First-principles data

Within ωB97M-V/SMD//B3LYP-D4, the first transition state in the aqueous cleavage of the Si-O bond of Si(NH2)(OH)2-OSiH3 (a cluster model of silicon oxynitride) by H2PO4⁻ (3 further explicit waters, etchant at 1 mol/L, associative path; at this point: Si-O forms and H transfer) is found to have a WBI(Si–O_leaving) of 0.74, an IAO charge on the central Si atom of 1.89 e, an IAO partial charge of the leaving oxygen atom of -1.01 e and a WBI(Si–O, forming) of 0.10.
Within ωB97M-V/SMD//B3LYP-D4, the second transition state in the aqueous cleavage of the Si-O bond of Si(OH)3-OH by H3PO4 (4 further explicit waters, etchant at 1 mol/L, associative path; at this point: H transfer) is found to have a WBI(Si–O_leaving) of 0.68, an IAO charge on the central Si atom of 1.89 e and an IAO partial charge of the leaving oxygen atom of -0.87 e.
the first transition state in the aqueous cleavage of the Si-O bond of Si(OH)3-OAs(OH)2 (a cluster model of arsenic-doped oxide) by HF2⁻ with NH4⁺ (3 further explicit waters, etchant at 1 mol/L, its parts already together, associative path; at this point: Si-F forms) was studied in ωB97M-V/SMD//B3LYP-D4, where its WBI(Si–O_leaving) equals 0.71, its IAO charge on the central Si atom equals 1.89 e, its IAO partial charge of the leaving oxygen atom equals -0.97 e and its WBI(Si–F, forming) equals 0.22.
Within ωB97M-V/SMD//B3LYP-D4, the second transition state in the aqueous cleavage of the Si-O bond of Si(OSiH3)2(O⁻)-OSiH3 (a cluster model of SiO2 in an alkali) by F⁻ (3 further explicit waters, etchant at 1 mol/L, associative path; at this point: Si-O forms and Si-O breaks) (remark: a structure keeps a stray imaginary mode; continuum solvation is poor at so high a charge) is found to have a WBI(Si–O_leaving) of 0.21, an IAO charge on the central Si atom of 1.87 e and an IAO partial charge of the leaving oxygen atom of -1.03 e.
Within ωB97M-V/SMD//B3LYP-D4, INT2 for Si–O cleavage by HF in the SiO₂ cluster model Si(OSiH₃)₂(OH)-OH in aqueous solution (3 further explicit waters, etchant at 1 mol/L, associative path; at this point: adduct) is found to have a WBI(Si–O_leaving) of 0.69 and an IAO partial charge of the leaving oxygen atom of -0.88 e.
Within ωB97M-V/SMD//B3LYP-D4, the first transition state of HF₂⁻-driven Si-O bond cleavage in water for Si(CH₃)(OH)₂-OSiH₃, a cluster representing low-k organosilicate glass (OSG) (4 further explicit waters, etchant at 1 mol/L, associative path; at this point: Si-F forms) is found to have a WBI(Si–O_leaving) of 0.64, an IAO charge on the central Si atom of 1.80 e, an IAO partial charge of the leaving oxygen atom of -1.03 e and a WBI(Si–F, forming) of 0.21.
the first intermediate in the aqueous cleavage of the Si-O bond of SiF3-OHf(OH)3 (a cluster model of a silicate of Hf) by acid hydrolysis with H3O⁺ (3 further explicit waters, etchant at 1 mol/L, associative path; at this point: adduct) was studied in ωB97M-V/SMD//B3LYP-D4, where its WBI(Si–O_leaving) equals 0.72, its IAO charge on the central Si atom equals 1.99 e and its IAO partial charge of the leaving oxygen atom equals -0.91 e.
the second transition state in the aqueous cleavage of the Si-O bond of SiF3-OH by H3PO4 with H3O⁺ (3 further explicit waters, etchant at 1 mol/L, its parts already together, associative path; at this point: H transfer) was studied in ωB97M-V/SMD//B3LYP-D4, where its WBI(Si–O_leaving) equals 0.52, its IAO charge on the central Si atom equals 2.05 e and its IAO partial charge of the leaving oxygen atom equals -0.79 e.
Within ωB97M-V/SMD//B3LYP-D4, the first intermediate in the aqueous cleavage of the Si-O bond of Si-OH at a bridgehead of the cage Si(OSiH2O)3SiH (a cluster model of SiO2) by H3PO4 (3 further explicit waters, etchant at 1 mol/L, associative path; at this point: adduct) is found to have a WBI(Si–O_leaving) of 0.71, an IAO charge on the central Si atom of 1.87 e and an IAO partial charge of the leaving oxygen atom of -0.86 e.
Within ωB97M-V/SMD//B3LYP-D4, the second transition state in the aqueous cleavage of the Si-O bond of Si-OH at a corner of the cage Si4O6, whose other corners bear H (a cluster model of SiO2) by water (3 further explicit waters, in pure water, associative path; at this point: H transfer) is found to have a WBI(Si–O_leaving) of 0.72, an IAO charge on the central Si atom of 1.86 e and an IAO partial charge of the leaving oxygen atom of -0.86 e.
the third transition state in the aqueous cleavage of the Si-O bond of Si(NH2)(OH)2-OSiH3 (a cluster model of silicon oxynitride) by HO2⁻ (keeping its O-O bond) (3 further explicit waters, etchant at 1 mol/L, associative path; at this point: Si-O forms) was studied in ωB97M-V/SMD//B3LYP-D4, where its WBI(Si–O_leaving) equals 0.62, its IAO charge on the central Si atom equals 1.82 e, its IAO partial charge of the leaving oxygen atom equals -1.04 e and its WBI(Si–O, forming) equals 0.13.
the first transition state (TS1) along the pathway by which H₃PO₄ breaks the Si–O bond of Si(OSiH₃)(OH)₂-OSiH₃ (a cluster representing SiO₂) in water (1 further explicit water, etchant at 1 mol/L, associative path; at this point: Si-O forms) was studied in ωB97M-V/SMD//B3LYP-D4, where its WBI(Si–O_leaving) equals 0.64, its IAO charge on the central Si atom equals 1.90 e, its IAO partial charge of the leaving oxygen atom equals -1.03 e and its WBI(Si–O, forming) equals 0.26.
the third intermediate in the aqueous cleavage of the Si-O bond of Si(OH)F2-OSiH3 (a cluster model of SiO2) by acid hydrolysis with H3O⁺ (4 further explicit waters, etchant at 1 mol/L, associative path; at this point: adduct) was studied in ωB97M-V/SMD//B3LYP-D4, where its WBI(Si–O_leaving) equals 0.41, its IAO charge on the central Si atom equals 1.99 e and its IAO partial charge of the leaving oxygen atom equals -0.85 e.
Within ωB97M-V/SMD//B3LYP-D4, the first transition state in the aqueous cleavage of the Si-O bond of Si(OH)3-OSi(NH2)3 (a cluster model of silicon oxynitride) by OH⁻ (3 further explicit waters, etchant at 1 mol/L, associative path; at this point: Si-O forms) is found to have a WBI(Si–O_leaving) of 0.70, an IAO charge on the central Si atom of 1.90 e, an IAO partial charge of the leaving oxygen atom of -1.01 e and a WBI(Si–O, forming) of 0.21.
Within ωB97M-V/SMD//B3LYP-D4, the first transition state in the aqueous cleavage of the Si-O bond of Si(OSiH3)2(O⁻)-OSiH3 (a cluster model of SiO2 in an alkali) by F⁻ (3 further explicit waters, etchant at 1 mol/L, associative path; at this point: Si-F forms) (remark: continuum solvation is poor at so high a charge) is found to have a WBI(Si–O_leaving) of 0.55, an IAO charge on the central Si atom of 1.83 e, an IAO partial charge of the leaving oxygen atom of -1.03 e and a WBI(Si–F, forming) of 0.25.
the first intermediate in the aqueous cleavage of the Si-O bond of Si(CH3)2F-OSiH3 (a cluster model of a low-k organosilicate) by water (3 further explicit waters, in pure water, associative path; at this point: adduct) was studied in ωB97M-V/SMD//B3LYP-D4, where its WBI(Si–O_leaving) equals 0.51, its IAO charge on the central Si atom equals 1.72 e and its IAO partial charge of the leaving oxygen atom equals -1.02 e.